Calculated properties

formula; symmetry; case; functional; remark; result
LaScNi₂Sn₂ (101̄0); P3̄m1; d_slab = 3.8 Å; DFT (r2SCAN); -; near-Fermi-level density of states (DOS, window half-width ≈ 0.2 eV) 1.371 states/eV per atom
LaCuGa₃ (100); I4mm; d_slab = 6.4 Å; DFT (PBEsol); doubtful; near-Fermi-level density of states (DOS, window half-width ≈ 0.2 eV) 0.524 states/eV per atom
ZrNi₂Si; P6₃/mmc; -; r2SCAN+rVV10; -; near-Fermi-level density of states (DOS, window half-width ≈ 0.2 eV) 0.691 states/eV per atom
LaY2In6; P6/mmm; (10-10) surface, 14.7 Å film; DFT (LDA); doubtful; near-Fermi-level density of states (DOS, window half-width ≈ 0.2 eV) 0.621 states/eV per atom
AuIn₂SnBi; P3m1; -; DFT (LDA); -; near-Fermi-level density of states (DOS, window half-width ≈ 0.2 eV) 0.480 states/eV per atom
ScAu₈Ag₂; -; (100) thin film, ≈14-Å-thick layer with the outermost Ag substituted by Cu, indices in the ordered crystal's lattice basis; DFT (r2SCAN); doubtful; near-Fermi-level density of states (DOS, window half-width ≈ 0.2 eV) 0.278 states/eV per atom
Y₂AgSe (110); Cmcm; d_slab = 7.8 Å; HSEsol; -; near-Fermi-level density of states (DOS, window half-width ≈ 0.2 eV) 0.605 states/eV per atom
LaIrZn (112̄0); P6̄m2; d_slab = 10.8 Å; DFT (r2SCAN); -; near-Fermi-level density of states (DOS, window half-width ≈ 0.2 eV) 0.454 states/eV per atom
ZrGa₂Al₃ (001); C2/c; d_slab = 7.8 Å; r2SCAN+SOC; -; near-Fermi-level density of states (DOS, window half-width ≈ 0.2 eV) 0.299 states/eV per atom
Mg₂Pd₃Sb (101̄0); P3̄m1; d_slab = 3.9 Å; DFT (LDA); -; near-Fermi-level density of states (DOS, window half-width ≈ 0.2 eV) 0.528 states/eV per atom
Mg₂Pd₃Sn₂ (112̄0); R3m; d_slab = 11.2 Å; hybrid DFT (HSE06); doubtful; near-Fermi-level density of states (DOS, window half-width ≈ 0.2 eV) 0.385 states/eV per atom
ScAgZn2; Fm-3m; -; DFT (LDA); -; "near-Fermi-level density of states (DOS, window half-width ≈ 0.2 eV) 0.387 states/eV per atom; mean Fermi velocity ⟨v_F⟩ 5.783 10⁵ m/s"
Pt₂Cu (001); I4/mmm; d_slab = 16.7 Å; DFT (PBEsol); -; near-Fermi-level density of states (DOS, window half-width ≈ 0.2 eV) 1.356 states/eV per atom
HfTa₂Nb₂C₅; C2/m; -; DFT (r2SCAN); -; near-Fermi-level density of states (DOS, window half-width ≈ 0.2 eV) 0.300 states/eV per atom
BaCu₂Si (100); Pmmn; d_slab = 8.3 Å; DFT (PBEsol); doubtful; near-Fermi-level density of states (DOS, window half-width ≈ 0.2 eV) 0.502 states/eV per atom
dizirconium silicide (101̄0); P6̄2m; d_slab = 19.0 Å; AM05; -; near-Fermi-level density of states (DOS, window half-width ≈ 0.2 eV) 0.830 states/eV per atom